Computed values

DFT (r2SCAN) gives CaAu8Sn3 (R3m) an orbital-resolved DOS at E_F for Ca 3d (eV⁻¹ per Ca atom) of 0.16, an orbital-resolved DOS at E_F for Au 5d (eV⁻¹ per Au atom) of 0.062, an orbital-resolved DOS at E_F for Sn 5s (eV⁻¹ per Sn atom) of 0.095 and an orbital-resolved DOS at E_F for Sn 5p (eV⁻¹ per Sn atom) of 0.44. DFT (r2SCAN) predicts that CrPd15In4 (P4/mmm) has a ΔE_f of -0.41 eV/atom.